First-principles data

| crystal | space group | functional | remark | enthalpy of mixing ΔH_mix from the Pm-3m end members MgAg and CdAg [meV per atom] |
|---|---|---|---|---|
| MgCd₂Ag₃ | P-3m1 | optB88-vdW | doubtful: it includes the strain energy of another functional's geometry | -10.38 |